## clean Rh(111), ordered monolayer of the thiol C11H22S (R-SH → RS* + ½ H2, R = undec-10-enyl), molecular coverage 5.36 nm⁻², 1 per periodic cell
BEEF-vdW on rev-vdW-DF2 geometries results
remark: not checked against measurements
reaction energy per molecule (from the uncoated surface and the gas, negative if favourable): -2.15 eV
work function of the uncoated surface: 5.36 eV

## regular Al–O bond, near-interface, Al2O3 on InAs(001) with In termination, 2.4 Å into the amorphous Al2O3 from interface 1, the upper cation-terminated (001) face of InAs against Al2O3, total charge 0, reaction: among the atoms of Al-O + H2, a step that breaks O-Al, O-Al, Al-O, Al-O, Al-O, Al-O and H-H and forms In-H, Al-O, Al-O, O-Al and O-H
r2SCAN + harmonic transition-state theory results
remark: one path at one site in one model; a more direct path may be much lower; HSE06 and r2SCAN have different tops; only H's modes are counted, with one too many at the saddle; no tunnelling; not checked against measurements
kinetic isotope effect on the forward rate, hydrogen over deuterium (at 125 °C): 1.6
kinetic isotope effect on the forward rate, hydrogen over deuterium (at 400 °C): 1.5
kinetic isotope effect on the reverse rate, hydrogen over deuterium (at 125 °C): 2.1
kinetic isotope effect on the reverse rate, hydrogen over deuterium (at 400 °C): 1.5

## clean Mo(110), band of the Pt-C stretch of CH3 bonded to Pt (mixed with the Pt-C stretch of CH3 bonded to two Mo and Pt; one mode per cell) at the reacting site after the step Pt(MeCp)Me3 → Pt(MeCp)Me2* + Me*, cell area 1.1 nm²
PBEsol results
remark: other bonds also changed, which the equation doesn't show; the product may have lower forms
mean length of the stretching bonds: 2.100 Å

## hydroxyl-covered α-Al2O3(1-102) bearing 4.1 bridging and 4.1 terminal OH per nm², surface Al atom (bonded to 5 O, and to Br of the adsorbate; 1.6 Å below the adsorbate-free surface's top heavy atom) beside reacted HBr (split into Br (on Al) and H (on O)), adsorbate coverage of 0.82 per nm²
r2SCAN on r2SCAN+rVV10 geometries results
remark: other products may be lower
Bader charge of Al (ground state): 2.49 e
Bader charge of Al (with the core hole, counting its charge): 2.82 e

## dissociation of adsorbed TiF4 into adsorbed TiF3 and F on the Si-terminated C54-TiSi2(111) surface precovered with 8.8 CH3/nm², surface cell area 1.36 nm²
harmonic transition-state theory on RPBE//rev-vdW-DF2 results
remark: the surface itself rearranges; the layer rearranges into a higher form than its reference, and a lower one may exist; may include a further rebuilding of the surface; DFT didn't follow the whole path; may be too fast, as any rise to the separated fragments isn't counted
log10 of the forward rate constant in s⁻¹ (200 °C): -15.5
log10 of the forward rate constant in s⁻¹ (300 °C): -10.9
log10 of the forward rate constant in s⁻¹ (400 °C): -7.7
log10 of the reaction probability per collision from the gas (300 °C, if the layer doesn't block it): -26.7

## HfSi2 (Cmcm, No. 63), freestanding 1.82-nm-thick (001)-oriented thin film, decomposed using atomic-sphere projections, conduction along [100] at 300 K, film of 10 atomic planes
r2SCAN results
share of the ballistic conductance (layer 1 from the top, Hf/Si): 11.9 %
share of the ballistic conductance (layer 2 from the top, Hf/Si): 11.0 %
share of the ballistic conductance (layer 3 from the top, Hf/Si): 9.0 %
share of the ballistic conductance (layer 4 from the top, Hf/Si): 9.1 %
share of the ballistic conductance (layer 5 from the top, Hf/Si): 9.0 %

## monoclinic ZrO2 (P2_1/c, No. 14), sulfur at the oxygen position, charge +3, spin 1/2, on the O site with 3 Zr at a mean 2.09 Å, about C1 symmetry, nucleus: Zr with 7 O at 2.02 to 2.38 Å, 3.46 Å from the atom with the most spin
r2SCAN on HSE06 geometries results
remark: this charge is never the stable one
quadrupole coupling eQVzz/h of ⁹¹Zr: 35.3 MHz
net spin on the atom (in its Voronoi cell): 0.008 electrons

## InGaZnO4 (P2/m, No. 10), vacancy–zinc defect pair (V_Ga–Zn_Ga), cation-ordered structure, total magnetic moment 3 μB for q = +1 and 2 μB for q = 0, metastable configuration at q = +1
DD-r2SCAN + one-dimensional multiphonon theory with HSE06 coupling results
remark: the same atoms are lower as another defect; from an extrapolated curve; other routes probably dominate; depends on where the coupling is taken; such values missed their lab check badly, and real capture can be far faster
direct multiphonon capture cross-section at 300 K (electron capture at charge +1): 2.8e-22 cm²

## A-type La2O3, hydrogen–germanium defect pair (H_i–Ge_La), C1-symmetric defect with net charge +2
r2SCAN results
bond length H-O (at the defect): 0.974 Å
distance H···O (to the nearest acceptor that the defect's H faces): 1.936 Å
net spin moment: 0 μB

## OH⁻-induced rupture of the Ge–Ge bond in the model germanium cluster Ge(GeH3)2(OH)-GeH3 in water with N(CH3)4⁺ present, 3 more waters included explicitly, 1 mol dm⁻³ etchant with its components already associated, proceeds directly with no adduct
LC-ωPBE-D3(BJ)/SMD//B3LYP-D4 results
remark: this method missed its lab check; no saddle was found, so a constrained structure stands in for it
Gibbs energy of the first transition state relative to the separated reactants (Ge-O forms and Ge-Ge breaks, 25 °C): 82.1 kJ/mol

## octafluorocyclobutane adsorbed on fluorinated rutile SnO2(110), with 4.7 terminal F and 4.7 bridging F per nm², intact molecule, surface coverage 0.78 nm^-2
HSE06-D3//r2SCAN+rVV10 results
remark: not checked against measurements; depends on the slab's thickness
adsorption energy (negative if bound): -0.32 eV

## La substituting for Hf in a TiN(001)/monoclinic HfO2(010)/TiN(001) stack carrying 7.5 extra O atoms per nm², within the monoclinic HfO2 layer, d = 8.5 Å from the electrode's outermost plane, interface 1, 7 O neighbours, 9.4×10¹³ cm^-2
HSE06 results
remark: one site in one model
charge state at the electrode's Fermi level: -1 e
number of Bader electrons that the electrode gains from the defect: -0.37
length of the La atom's shortest bond, to O: 2.230 Å
Bader charge of the La atom: 2.18 e